Formula  Symmetry  Case  Method  Remark  Result
Cd1 Hg1 S2  P2_1, monoclinic  -  r2SCAN  -  average volume per atom 26 Å³ per atom
Bi1 Li1 O6 Si2  R3, rhombohedral  -  AM05  doubtful: it includes the strain energy of another functional's geometry  formation energy per atom -2.1 eV/atom
Co1 Ge2 Mn3 V2  R3m, rhombohedral  -  r2SCAN  -  average volume per atom 12 Å³ per atom
C1 N2 Pb1  P6_3/mmc, hexagonal  fixed SnCN2 cell  PBEsol  -  calculated E_gap 0.3 eV
Bi1 Mg1 P1 Sr2  P4/mmm, tetragonal  -  TM  -  near-Fermi-level density of states (DOS, window half-width ≈ 0.2 eV) 0.098 states/eV per atom
Al1 Ga2 Te4  Fmm2, orthorhombic  -  PBEsol  -  near-Fermi-level density of states (DOS, window half-width ≈ 0.4 eV) 0.230 states/eV per atom
Ga1 Rh3  Fm-3m, cubic  -  OFR2  -  average volume per atom 14 Å³ per atom
Cd2 Nb2 O7  C2/m, monoclinic  -  PBEsol  doubtful  directionally averaged hole effective mass (harmonic mean) 1.780 m0
Ca2 Fe1 O6 Pb1  I4/m, tetragonal  fixed Sr2FePbO6 cell  HSE06  -  near-Fermi-level density of states (DOS, window half-width ≈ 0.2 eV) 0.061 states/eV per atom; spin polarization near EF 72.88 %; largest single-site spin moment (m_max) 3.492 μ_B
β-BBO (BaB2O4)  -  [0001] axis strained by +2%, remaining dimensions unchanged  r2SCAN  -  mean distance to the closest neighbouring atom 1.533 Å; shortest O–neighbor distance in the first coordination shell 1.318 Å; longest O–neighbour distance in the first coordination sphere 1.415 Å
Cu1 Hf1 Li1 Sn4 Zr1  Pmm2, orthorhombic  -  optB86b-vdW  -  formation energy per atom -0.3 eV/atom
Hf5 N4 Sc1  C2/m, monoclinic  -  TM  doubtful: it includes the strain energy of another functional's geometry  formation energy per atom -1.6 eV/atom